DFT-r2SCAN gives MgK₂ZnH₆ in Fm3̄m, No. 225 a direction-averaged hole mass m_h (harmonic mean) of 0.504 m_0 and a highest zone-center phonon frequency of the computed cell of 1381 1/cm. DFT-r2SCAN gives La₄O in Pm3̄m, No. 221 (-0.8% biaxial strain in the (110) plane) a cell volume per atom of 27.8 Å^3/atom. DFT-r2SCAN gives CdSnZn₂Te₄ in C2/m, No. 12 (+1% biaxial strain in the (010) plane) a cell volume per atom of 26.8 Å^3/atom. r2SCAN50 predicts that HgCd₄SeTe₄ in R3m, No. 160 has a calculated lowest direct bandgap of 3.014 eV. LAK gives Sc2O in P-3m1 a mean density of states in a window of roughly ±0.2 eV centred on E_F of 0.940 states/eV per atom and a Fermi velocity averaged over the Fermi surface of 2.778 10⁵ m/s. SevenNet-l3i5 (machine-learned potential) gives LaAg₂GeSi in I4mm, No. 107 an elastic stiffness constant C44 of 32.86 GPa, a Hill-averaged Poisson ratio of 0.338, a longitudinal sound speed in the polycrystalline material of 4.093 km s⁻¹, a transverse elastic wave velocity in the polycrystal of 2.026 km s⁻¹ and a Debye temperature from elastic wave velocities of 246.5 K. DFT (LDA) predicts that CaC2-type BaO₂ (-0.75% uniaxial strain along [110]) has a ΔE vs. the undeformed cell of 0.526 meV atom⁻¹ and a tension-positive uniaxial stress of -1.452 GPa. DFT-r2SCAN predicts that Ca4N2ClI in P-6m2 (-3% uniaxial strain along [11-20], other dimensions held) has a min. optical phonon freq. at Γ (imag. as negative) of 66.39 1/cm. DFT-r2SCAN predicts that Mg₂ScTaO₆ in R3, No. 146 (+0.75% biaxial strain in the (0001) plane) has a strain perpendicular to the (0001) plane of -0.532 %. DFT-HSE06 predicts that Cs₂TiF₄Cl₂ in C2/m, No. 12 (at 1 GPa) (remark: without LO-TO splitting) has an ω_max(Γ) of 597 1/cm. optB88-vdW gives TaRh2B4 in Immm (+1.5% uniaxial strain along [001]) a calculated bandgap energy of 0.00 eV. WC predicts that Rh2Pd3 in I4/mmm (on the lattice of Rh2Ni3) has a mean density of states in a window of roughly ±0.2 eV centred on E_F of 1.393 states/eV per atom. DFT (LDA) gives Sc₂AlGa in Amm2, No. 38 a mean density of states in a window of roughly ±0.4 eV centred on E_F of 0.962 states/eV per atom. DFT-PBEsol predicts that CGeSi₆ in R3m, No. 160 has a mean density of states in a window of roughly ±0.2 eV centred on E_F of 0.065 states/eV per atom. SevenNet-0+D3(BJ) (machine-learned potential) predicts that K₂ScSbTeS₃ in Pm, No. 6 has a highest zone-center phonon frequency of the computed cell of 254.1 1/cm and a ΔE_mix vs. P2/m K₂ScSbTe₄ and P2/m K₂ScSbS₄ of 27.13 meV atom⁻¹. DFT-HSE06 predicts that CsIF in I4/mmm, No. 139 has a heat of formation of -1.88 eV atom⁻¹. r2SCAN+rVV10 predicts that Cd₃Mn₃Se₄Te₂ in P3m1, No. 156 (remark: not the ground state) has a magnetization M of 1.25 μB per atom. DFT-PBEsol predicts that Ga2Al4P3Sb3 in P-4m2 has a bulk modulus B_0 of 67 GPa. r2SCAN+D3(BJ) predicts that Ga₄TeSeS₂ in Cm, No. 8 (-1% biaxial strain in the (100) plane) has a length of lattice vector a of 16.53 angstrom, a b lattice parameter of 3.730 angstrom, a c-axis length of 6.413 angstrom, a mass per unit volume of 4.641 g/cm3, a mean distance to the closest neighbouring atom of 2.384 angstrom and a shortest Te–neighbor distance in the first coordination shell of 2.596 angstrom. optPBE-vdW predicts that Ca₄SnPbTe₆ in C2/m, No. 12 has a heat of formation of -1.27 eV atom⁻¹. r2SCAN+SOC predicts that K₂PtAs₂ in Cmcm, No. 63 (on the lattice of K2PtP2) has a calculated bandgap energy of 0.27 eV. WC predicts that PtS in P4₂/mmc, No. 131 has a calculated bandgap energy of 0.37 eV. In experiments on PtS (P42/mmc), the band gap is 0.64 eV (thermal gap). DFT-r2SCAN predicts that LaPdAs in P6₃/mmc, No. 194 has a mean density of states in a window of roughly ±0.2 eV centred on E_F of 0.293 states/eV per atom. TPSS gives SnGe3 in P-4m2 (-0.5% biaxial strain in the (001) plane) a mean density of states in a window of roughly ±0.2 eV centred on E_F of 0.060 states/eV per atom, a ΔE vs. the undeformed cell of 0.373 meV atom⁻¹ and a mean in-plane stress (negative in compression) of -0.465 GPa.